Crystal  Symmetry  Theory  Result
Sb2S3  P-1  r2SCAN+rVV10  me* 0.57 m_0
GaLaRh₂Sn  P4/nmm, #129  DFT-r2SCAN  La 5d partial density of states at the Fermi level per eV per La atom 1.06; La 4f partial density of states at the Fermi level per eV per La atom 0.11; Rh 4d partial density of states at the Fermi level per eV per Rh atom 0.58; Ga 4s partial density of states at the Fermi level per eV per Ga atom 0.044; Ga 4p partial density of states at the Fermi level per eV per Ga atom 0.82; Sn 5s partial density of states at the Fermi level per eV per Sn atom 0.038
AlB₆Sc₂  P6/mmm, #191  DFT-r2SCAN  unscreened free-carrier plasma energy ħω_p 4.52 eV; minimum principal-axis bare plasma energy ħω_p,min 3.73 eV; energy of the lowest-lying plasmon 20.72 eV; fraction of incident sunlight absorbed by an opaque specimen 50 %; visible light transmission (VLT) through a 10 nm film 47 %; width of the photon-energy range with hyperbolic dispersion 0.00 eV
KBiGeTe3  P3m1  r2SCAN+rVV10  average Bader volume of K 22.6 Å3; average Bader volume of Bi 26.3 Å3; average Bader volume of Ge 21.3 Å3; average Bader volume of Te 42.6 Å3
ordered ZrVSn₀.₅Si₀.₅  P4mm, #99  DFT-r2SCAN  density of states at the Fermi energy 0.45 per eV per atom
F₂OTe  Pnna, #52  r2SCAN+SOC  spin splitting ΔEVB 0.00 meV; VB spin-splitting coefficient α 0.00 eV Å; CB spin splitting 0.00 meV; conduction-band spin-splitting coefficient α 0.00 eV Å
Ba₂GaMg₂  C2/c, #15  DFT-r2SCAN  unsigned quadrupole coupling constant (QCC) of Mg 6.17 MHz; highest NQR transition frequency for Mg 1.77 MHz; main component Vzz of the EFG tensor at Ga -1.92 ×10²¹ V/m²; Ga-site field-gradient asymmetry parameter 0.14; unsigned quadrupole coupling constant (QCC) of Ga 7.93 MHz; highest NQR transition frequency for Ga 3.98 MHz
Cs₃O₃SeV  P2₁/m, #11  r2SCAN+rVV10  shortest V–O bond length 1.69 Å; shortest V–Se bond length 2.37 Å; shortest Cs–O bond length 2.92 Å
LaYCu2Ge2  P-3m1  DFT-r2SCAN  volume 20.5 A^3/atom
MnNbO₈P₂  P2₁/m, #11  r2SCAN+U  total magnetic moment per atom 0.33 μB per atom
AgBr₅KSb  C2/c, #15  r2SCAN+rVV10  avg. Bader charge (K) 0.87 e; avg. Bader charge (Ag) 0.49 e; avg. Bader charge (Sb) 1.43 e; avg. Bader charge (Br) -0.56 e
K₂O₁₇Ti₈  C2/m, #12  DFT-r2SCAN  hole effective mass along b 3.9 m_0; mh* along c 6.1 m_0
CoFeGeZn  I4̄m2, #119  DFT-r2SCAN  avg. Bader charge (Fe) 0.17 e; avg. Bader charge (Co) -0.19 e; avg. Bader charge (Zn) 0.23 e; avg. Bader charge (Ge) -0.20 e
Al₁₂FeMg₁₆  R3m, #160  DFT-r2SCAN  computed band gap 0.00 eV
NiCO3  Pna21  DFT-HSE06  computed band gap 4.97 eV
Al₂GaHf₃Ir₂Ni  Amm2, #38  DFT-r2SCAN  unsigned quadrupole coupling constant (QCC) of Ga 17.5 MHz; highest NQR transition frequency for Ga 9.16 MHz; main component Vzz of the EFG tensor at Al 1.21 ×10²¹ V/m²; Al-site field-gradient asymmetry parameter 0.63; unsigned quadrupole coupling constant (QCC) of Al 4.29 MHz; highest NQR transition frequency for Al 1.21 MHz